[SevenNet-l3i5 (machine-learned potential)] Zr2Pt3Si4 (space group Cmce): bulk modulus = 167 GPa
[PET-OMAD-S (machine-learned potential)] Ta3VW4 (space group P4/mmm): bulk modulus = 235 GPa
[MACE-MPA-0 (machine-learned potential)] BaB2GeO6 (space group R-3): bulk modulus = 105 GPa
[DFT-PBEsol] Co2NbGe2 (space group I4/mmm): bulk modulus = 198 GPa
[PET-OMAD-S (machine-learned potential)] Ir5In3 (space group Cmmm): bulk modulus = 220 GPa
[SevenNet-l3i5 (machine-learned potential)] RbNaMgO2 (space group C2/c): bulk modulus = 48 GPa
[DFT (r2SCAN)] FeBiO4 (space group Cmmm): bulk modulus = 174 GPa
[PET-OMat-S (machine-learned potential)] La2YSb2 (space group P4/mbm): bulk modulus = 53 GPa
[DFT-PBEsol] Rh2NiInB (space group P4/mmm): bulk modulus = 210 GPa
[DFT (r2SCAN)] Ba2SrAg3O6 (space group C2/m): bulk modulus = 97 GPa
[DFT (r2SCAN)] InAlBSb3 (space group Imm2): bulk modulus = 60 GPa
[MACE-MPA-0 (machine-learned potential)] W2Mo4NbCrC8 (space group Cm): bulk modulus = 382 GPa